{"formula": "PtAl2", "sg": "Fm-3m", "case": "fluorite-type structure, under a constant hydrostatic pressure of 8 GPa, in tension along [100], other stresses relaxed, stress and strain counted from the hydrostatic state", "xc": "r2SCAN", "remark": "past the first instability in r2SCAN", "length of the most stretched Al–Al bond at 25% tensile strain [Å]": 3.625, "length of the most stretched Al–Al bond at 27.5% tensile strain [Å]": 3.698, "length of the most stretched Al–Al bond at 30% tensile strain [Å]": 3.771, "length of the most stretched Al–Al bond at 32.5% tensile strain [Å]": 3.843, "length of the most stretched Al–Al bond at 35% tensile strain [Å]": 3.916, "length of the most stretched Al–Al bond at 37.5% tensile strain [Å]": 3.988}